Computed values

Within HSE06 on r2SCAN+rVV10 geometries, the non-polar Pbcn phase of HfO2 with 6.25% of the cations replaced by Mg and 12.5% by Nb (cell and ions relaxed to zero stress, single Hf26Nb4Mg2O64 SQS cell) (remark: not checked against measurements) is found to have an energy relative to the polar Pca21 phase of -17.7 meV per formula unit.
tetragonal (P42/nmc) Hf0.25Zr0.75O2 with Sc on 6.25% of the cation sites and compensating vacancies on 1.56% of the O sites (stress-free, one quasi-random Zr23Hf7Sc2O63 cell) was studied in r²SCAN (remark: the same calculation in r2SCAN+rVV10 missed its lab check), where its energy relative to the polar Pca21 phase equals 25.1 meV per formula unit.
Ge/Ce-codoped ZrO2 in the antipolar Pbca phase, 6.25 cation% Ge and 6.25 cation% Ce (cell and ions relaxed to zero stress, single Zr28Ge2Ce2O64 SQS cell) was studied in HSE06 on r2SCAN+rVV10 geometries (remark: not checked against measurements), where its energy relative to the polar Pca21 phase equals 28.4 meV per formula unit.
monoclinic P21/c HfO2 co-doped with Ca (3.12%) and Mo (3.12%) on the cation sublattice (cell and ions relaxed to zero stress, single Hf30CaMoO64 SQS cell) was studied in LDA (remark: not checked against measurements), where its energy relative to the polar Pca21 phase equals -44.1 meV per formula unit.